With HSE06@PBE, we obtain for CaCN<sub>2</sub> (R-3m, no. 166) ([0001]–[1-100] shear strain: +1.5%) a calculated smallest direct gap of 5.524 eV.

With WC, we obtain for GeHf<sub>2</sub>O<sub>6</sub> (C222, no. 21) (+1.5% biaxial strain in (100), no Poisson relaxation) a calculated smallest direct gap of 4.447 eV.